Cr2CGe [P63/mmc], on the lattice of Ti2CGe / DFT-PBE / mean distance to the nearest neighbour 2.249 Å / mean distance from the Cr site to its 3 nearest neighbours 2.036 Å
ZrHfSiGe [Pmm2] / BLYP (remark: doubtful: it includes the strain energy of another functional's geometry) / formation energy -0.3 eV/atom
InGaAs2 [R-3m], on the lattice of InGaTe2 / RPBE / computed band gap 0.0 eV; vs experimental value: unstrained Ga0.5In0.5As (alloy, F-43m): band gap = 0.81 eV
Pb3S2Se [I4/mmm], +2.4% biaxial strain in the (001) plane, other dimensions held / DFT-PBEsol / hole mass (harmonic mean over directions) 0.160 m_e